Computed values

Crystal  Space group  Theory  Wavenumber of the highest-lying longitudinal polar phonon [cm⁻¹]
RbAu(SeO4)2  C2/m, #12  r²SCAN  995
MgPtTeO6  P-31c  r²SCAN  706
AlGeO3  P-31m, #162  r²SCAN  855
trisodium hexafluorochromate  P2_1/c, #14  r²SCAN+U and HSE06  621
AlSiP  R3m, #160  r²SCAN  504
BaAu2GeSeS3  P1, #1  r²SCAN and r²SCAN+rVV10  382
K5V3F14  Cccm, #66  r²SCAN+U and HSE06  615
CoUS3  Pnma, #62  PBEsol+U  372
MgZr4O9  C2/m, #12  r²SCAN  792
Sr2ZnSb2  Cmc2_1, #36  r²SCAN and r²SCAN+rVV10  183
BaAg2O2  I4_1/amd, #141  r²SCAN  570
BaPt2P3  P2_1/c, #14  r²SCAN  482
BiHP4O12  P-1, #2  r²SCAN  3340
MgZn2WO6  R3, #146  r²SCAN  847
6H-CdI2  P3m1  r²SCAN and r²SCAN+rVV10  150
InAl2Sb3  Cc, #9  r²SCAN and r²SCAN+rVV10  325
Ba3MgTaNbO9  P3m1, #156  r²SCAN  803
AgBS2O8  P4/ncc, #130  r²SCAN  1402
NASICON NTP  -  r²SCAN  1247
CdZnTe2  Cm, #8  r²SCAN and r²SCAN+rVV10  193
thallium tantalum selenide  I-43m, #217  r²SCAN and r²SCAN+rVV10  284
MgCdTe2  Pmc2_1, #26  r²SCAN and r²SCAN+rVV10  280
melilite-type Y2Be2GeO7  -  r²SCAN  1023
CaTiN2  P4/nmm, #129  r²SCAN  877